Computed values

| Crystal | System | Method | Remark | d33,eff of a clamped film along the film normal [pm/V] |
|---|---|---|---|---|
| ZrO2:Ti (Pca2₁, Ti on 6.25% of cation sites) | one Zr30Ti2O64 quasi-random supercell as a single-domain (111) film, equibiaxial strain of +2%, Voigt axes set with 1 on the long axis and 3 on the polarization vector counted from the fluorite structure | DFT-LDA | not checked against measurements | 0.20 |
| polar orthorhombic (Pca21) ZrO2 with Sc on 6.25% of the cation sites and compensating vacancies on 1.56% of the O sites | (001) film at +2% biaxial strain, one quasi-random Zr30Sc2O63 cell, single domain, axis 1 the long one and 3 along the polarization as counted from fluorite | DFT-LDA | not checked against measurements | -6.22 |
| Ba-substituted polar orthorhombic ZrO2 with Ba on 3.12% of cation sites and 1.56% of the O sites vacant to compensate it | one Zr31BaO63 quasi-random supercell as a single-domain (111) film, equibiaxial strain of 0%, Voigt axes set with 1 on the long axis and 3 on the polarization vector counted from the fluorite structure | DFT (PBEsol) | not checked against measurements | -2.79 |
| wurtzite Al0.75Sc0.25N with Hf on 6.25% of the cation sites and compensating vacancies on 2.08% of the cation sites | (0001) film at -3% biaxial strain, one quasi-random Al32Sc12Hf3N48 cell, single domain | DFT (PBEsol) | the same calculation in r2SCAN+rVV10 missed its lab check | 8.02 |